Simulation summary

compound	symmetry	case	theory	result
Gd0.75Y0.25VO4	I4_1/amd	random mixed crystal	r2SCAN	V/N 13.6 Å^3/atom
Bi6SnTe10	R-3m	(0001) surface, ending in Te over Bi, Te, Bi, Te, Te, Bi, Te and Sn, from the bulk band edges	HSE06	VBM depth below vacuum 5.20 eV
monoclinic C9H6CrO3 (benzene chromium tricarbonyl)	P2_1/m	fluorine at the oxygen position, defect at 4f (0.43, 0.06, 0.28), referenced to the host's decomposition phases	r2SCAN+rVV10 with HSE06 band edges	defect formation energy ΔHD,q (q = +1, EF = EV) 1.82 eV; defect formation energy ΔHD,q (q = 0, EF = EV) 3.37 eV; defect formation energy ΔHD,q (q = -1, EF = EV) 6.82 eV
monoclinic yttrium niobate	-	iron at the niobium position	HSE06	charge-state transition level (-2/-3) referenced to the VBM 4.52 eV; charge-state transition level (-2/-3) under the CBM 0.72 eV